La2Al3I12Br3 in C2 was studied in DFT (r2SCAN), where its D_calc equals 2.53 g/cc and its atomization energy per atom equals 3.16 eV/atom.
Within DFT (r2SCAN), EuPd2Au in P4/mmm is found to have a formation enthalpy of -0.64 eV/atom.